First-principles data

formula & space group & method & result \\
\hline
At2 Pb1 Y2 & R-3m, #166 & r2SCAN+rVV10 & average Bader volume of Y 17.6 Å3; average Bader volume of Pb 44.6 Å3; average Bader volume of At 52.3 Å3 \\
C4 Hf6 Pd1 & Cmcm, #63 & r2SCAN & average Bader volume of Hf 12.9 Å3; average Bader volume of Pd 25.2 Å3; average Bader volume of C 14.3 Å3 \\
K1 O4 Pr1 Ti1 & P4/nmm, #129 & r2SCAN & average Bader volume of K 18.4 Å3; average Bader volume of Pr 16.7 Å3; average Bader volume of Ti 7.0 Å3; average Bader volume of O 14.0 Å3 \\
C15H13ClN2O & P21 & r2SCAN+rVV10 & average Bader volume of C 10.0 Å3; average Bader volume of H 6.2 Å3; average Bader volume of O 16.4 Å3; average Bader volume of N 15.4 Å3; average Bader volume of Cl 32.6 Å3 \\
In14 S26 Sn5 & Cm, #8 & r2SCAN & average Bader volume of In 15.7 Å3; average Bader volume of Sn 22.5 Å3; average Bader volume of S 26.7 Å3 \\
Bi1 In8 Mg2 & P4/mmm, #123 & r2SCAN & average Bader volume of Mg 8.5 Å3; average Bader volume of In 29.5 Å3; average Bader volume of Bi 37.5 Å3 \\
K4 Mn1 O8 Tl3 & C2/m, #12 & r2SCAN & average Bader volume of K 17.6 Å3; average Bader volume of Tl 16.3 Å3; average Bader volume of Mn 8.9 Å3; average Bader volume of O 14.0 Å3 \\
TlAgHgBr4 & P21/m & r2SCAN+rVV10 & average Bader volume of Tl 31.1 Å3; average Bader volume of Ag 21.6 Å3; average Bader volume of Hg 22.7 Å3; average Bader volume of Br 32.7 Å3 \\
Ca2LaTi2O7 & I4/mmm & r2SCAN+U & average Bader volume of Ca 12.4 Å3; average Bader volume of La 17.6 Å3; average Bader volume of Ti 6.8 Å3; average Bader volume of O 13.3 Å3 \\
C8H5Cl2NO & P21/c, #14 & r2SCAN+rVV10 & average Bader volume of C 9.6 Å3; average Bader volume of H 5.9 Å3; average Bader volume of O 17.8 Å3; average Bader volume of N 14.7 Å3; average Bader volume of Cl 29.7 Å3 \\
B3 O9 Sc1 Sr3 & R-3, #148 & r2SCAN & average Bader volume of Sr 16.3 Å3; average Bader volume of Sc 8.3 Å3; average Bader volume of B 1.5 Å3; average Bader volume of O 14.8 Å3 \\
Cd3 O10 Se3 & P21, #4 & r2SCAN & average Bader volume of Cd 15.2 Å3; average Bader volume of Se 13.0 Å3; average Bader volume of O 14.6 Å3 \\